Computed values

Q: What does r²SCAN give for Nd(OH)2Cl (P21/m)?
A: The shortest O–H distance is 0.96 Å, the shortest Nd–O distance is 2.42 Å and the shortest H–Cl distance is 2.55 Å.

Q: What does r²SCAN+U give for the calcium scandium molybdenum oxide CaSc2MoO6 (#1)?
A: The average frequency weighted by the Ca partial VDOS is 235 1/cm, the average frequency weighted by the Sc partial VDOS is 281 1/cm, the average frequency weighted by the Mo partial VDOS is 232 1/cm and the average frequency weighted by the O partial VDOS is 420 1/cm.

Task: estimate the r²SCAN result for the yttrium copper selenide YCuSe2 (#156) (remark: signs depend on the cell's orientation).
Answer: electro-optic tensor element r33 2.68 pm/V, electro-optic tensor element r22 -2.21 pm/V, electro-optic tensor element r51 1.06 pm/V and electro-optic tensor element r13 0.49 pm/V

Q: What does HSE06+SOC give for holes in In2AlAsSe3 (#8)?
A: The Seebeck coefficient at 900 K and a carrier concentration of 1e+18 cm⁻³ is 679 uV/K, the Seebeck coefficient at 900 K and a carrier concentration of 1e+19 cm⁻³ is 482 uV/K, the Seebeck coefficient at 900 K and a carrier concentration of 1e+20 cm⁻³ is 284 uV/K and the Seebeck coefficient at 900 K and a carrier concentration of 1e+21 cm⁻³ is 93 uV/K.

Task: estimate the r²SCAN+rVV10 result for Ba2GeTe2S2 (#11) (T/K = 600).
Answer: median mean free path of heat-carrying phonons 10 nm, thermal-conductivity-weighted median phonon group velocity 1.7 km/s and median relaxation time τ of the heat carriers 5.4 ps

Task: estimate the HSE06+SOC result for conduction electrons in C2H6N4NaO4P (#15).
Answer: Seebeck coefficient at 300 K and a carrier concentration of 1e+18 cm⁻³ -584 uV/K, Seebeck coefficient at 300 K and a carrier concentration of 1e+19 cm⁻³ -386 uV/K, Seebeck coefficient at 300 K and a carrier concentration of 1e+20 cm⁻³ -193 uV/K and Seebeck coefficient at 300 K and a carrier concentration of 1e+21 cm⁻³ -47 uV/K

Q: What does r²SCAN+rVV10 give for the barium tin oxide Ba3SnO (#74) (T/K = 300)?
A: The percentage ratio of third-order to harmonic forces under classical thermal sampling is 18, the percentage of the inverse lifetime of heat-carrying phonons due to four-phonon collisions is 17 and the wave-like tunneling share of κ_L in percent is 18.

Q: What does r²SCAN give for the sodium holmium sulfide NaHoS2 (#166)?
A: The electron polaron coupling constant α is 1.88, the electron polaron binding energy is 73 meV, the electron polaron mass is 0.80 m_0, the hole polaron coupling constant (Froehlich alpha) is 2.25, the polaron binding energy E_p (holes) is 87 meV and the m* (hole polaron) is 1.5 m_0.

Task: estimate the r²SCAN+SOC result for the hafnium cobalt phosphide HfCoP (#62) (remark: The undoped crystal's own electrons and holes change the coefficient by 10 μV/K or more up to 10²¹ per cm³ at 300 K, up to 10²¹ at 600 K and up to 10²¹ at 900 K, and the second set's often at heavier doping and lower temperature too. Those values, of which some even have their sign reversed, hang on the overlap, and on giving electrons and holes the same relaxation time. r2SCAN can close a real gap. HSE06 gives these bands no gap).
Answer: undoped electrical conductivity over relaxation time along the a axis at 300 K 11 ×10¹⁸ per Ω m s, undoped electrical conductivity over relaxation time along the a axis at 600 K 13 ×10¹⁸ per Ω m s, undoped electrical conductivity over relaxation time along the a axis at 900 K 16 ×10¹⁸ per Ω m s, intrinsic b-axis conductivity normalised by the relaxation time τ at 300 K 22 ×10¹⁸ per Ω m s, intrinsic b-axis conductivity normalised by the relaxation time τ at 600 K 32 ×10¹⁸ per Ω m s and intrinsic b-axis conductivity normalised by the relaxation time τ at 900 K 43 ×10¹⁸ per Ω m s

Q: What does r²SCAN give for BaPd5 intermetallic (#191)?
A: The average linear thermal expansion coefficient at 300 K is 12.6 ×10⁻⁶ K⁻¹, the mean coefficient of linear thermal expansion from 300 to 1000 K is 13.1 ×10⁻⁶ K⁻¹, the fully quasi-harmonic thermal expansion coefficient at 300 K is 13.7 ×10⁻⁶ K⁻¹, the thermal expansivity due to electrons is 0.1 ×10⁻⁶ K⁻¹, the Gruneisen constant at 300 K is 1.91 and the thermal pressure coefficient γ_V at 300 K is 4.1 MPa/K.

Task: estimate the r²SCAN result for ZrGe2O6 (P-31m).
Answer: frequency of the highest phonon mode 785 1/cm, frequency of the uppermost LO branch as q → 0 776 1/cm, average phonon frequency 415 1/cm, Debye temperature from the first moment of the phonon density of states 797 K, widest phononic band gap 0 1/cm and ZPVE 77.3 meV/atom

Task: estimate the r²SCAN+SOC result for holes in Ba2Zn7F18 (P-1) (remark: The holes are so heavy that they may hop rather than move in bands, which the calculation assumes).
Answer: Seebeck coefficient at 900 K and a carrier concentration of 1e+18 cm⁻³ 853 uV/K, Seebeck coefficient at 900 K and a carrier concentration of 1e+19 cm⁻³ 654 uV/K, Seebeck coefficient at 900 K and a carrier concentration of 1e+20 cm⁻³ 456 uV/K and Seebeck coefficient at 900 K and a carrier concentration of 1e+21 cm⁻³ 257 uV/K

Task: estimate the r²SCAN result for ferroelectric RbH2PO4 (#43).
Answer: mean on-site interatomic force constant (IFC) for Rb 37 N/m, mean on-site interatomic force constant (IFC) for H 171 N/m, mean on-site interatomic force constant (IFC) for P 1045 N/m and mean on-site interatomic force constant (IFC) for O 387 N/m

Q: What does r²SCAN and r²SCAN+rVV10 give for MgMoO4 (C2/c)?
A: The maximum polar LO phonon wavenumber is 970 1/cm.

Q: What does PBEsol+SOC give for LaIr2GeSi (#107)?
A: The ħω_p is 3.8 eV, the root-mean-square Fermi velocity is 0.51 ×10⁶ m/s, the spin-summed density of states at the Fermi energy is 0.39 per eV per atom, the λ_e-ph is 0.30, the electron-phonon coupling parameter for transport is 0.30 and the energy below which phonons contribute 50% of the transport coupling constant λ_tr is 14 meV.

Task: estimate the r²SCAN result for Pr4Si3S12 (R3c) (at 600 K).
Answer: lattice contribution to the thermal conductivity 0.42 W/m·K, monoisotopic lattice thermal conductivity 0.42 W/m·K, κ_lat (grain size 100 nm) 0.42 W/m·K, phonon thermal diffusivity D_ph 0.24 mm²/s, C_V per unit volume 1.76 MJ/(m³ K) and anharmonic linewidth/frequency (heat-capacity-weighted, %) 7.1

Task: estimate the r²SCAN result for TmBi2O4Cl (#123) (T/K = 600).
Answer: median mean free path of heat-carrying phonons 10 nm, thermal-conductivity-weighted median phonon group velocity 2.3 km/s and median relaxation time τ of the heat carriers 4.9 ps

Q: What does r²SCAN+rVV10 give for the copper indium tin selenide CuInSnSe4 (#82) (T/K = 300)?
A: The lattice contribution to the thermal conductivity is 3.9 W/m·K, the monoisotopic lattice thermal conductivity is 4.0 W/m·K, the κ_lat (grain size 100 nm) is 2.2 W/m·K, the phonon thermal diffusivity D_ph is 2.6 mm²/s, the C_V per unit volume is 1.50 MJ/(m³ K) and the anharmonic linewidth/frequency (heat-capacity-weighted, %) is 1.3.

Task: estimate the r²SCAN result for Mg3HgS4 (P-43m).
Answer: vibrational free energy at 50 K 41 meV/atom, vibrational free energy at 100 K 37 meV/atom, vibrational free energy at 200 K 21 meV/atom, vibrational free energy at 298 K -6 meV/atom, vibrational free energy at 600 K -127 meV/atom and vibrational free energy at 1000 K -346 meV/atom

Q: What does HSE06+SOC give for holes in LiBF4 (#152) (remark: The holes are so heavy that they may hop rather than move in bands, which the calculation assumes)?
A: The Seebeck coefficient at 300 K and a carrier concentration of 1e+18 cm⁻³ is 878 uV/K, the Seebeck coefficient at 300 K and a carrier concentration of 1e+19 cm⁻³ is 680 uV/K, the Seebeck coefficient at 300 K and a carrier concentration of 1e+20 cm⁻³ is 482 uV/K and the Seebeck coefficient at 300 K and a carrier concentration of 1e+21 cm⁻³ is 284 uV/K.

Q: What does r²SCAN give for KCa2(HPO4)(H2PO4)3·2H2O (P1)?
A: The powder SHG coefficient is 0.18 pm/V, the largest nonlinear optical coefficient d with fundamental and second harmonic polarised in the same direction is 0.38 pm/V and the Miller coefficient is 0.068 pm/V.

Q: What does r²SCAN give for K2Ca(CO3)2 (R-3m)?
A: The specific heat at constant volume at 298 K is 0.781 J/g·K.

Q: What does r²SCAN give for the silver copper indium sulfide AgCuIn2S4 (#82)?
A: The per-axis rms displacement of Ag atoms from equilibrium at 0 K is 0.054 Å, the per-axis rms displacement of Cu atoms from equilibrium at 0 K is 0.056 Å, the per-axis rms displacement of In atoms from equilibrium at 0 K is 0.042 Å and the per-axis rms displacement of S atoms from equilibrium at 0 K is 0.053 Å.

Q: What does r²SCAN and r²SCAN+rVV10 give for BaAg2HfSe4 (I222) (remark: signs depend on the cell's orientation)?
A: The clamped-ion electro-optic coefficient r52 is -1.40 pm/V, the clamped-ion electro-optic coefficient r41 is -1.44 pm/V and the clamped-ion electro-optic coefficient r63 is -1.32 pm/V.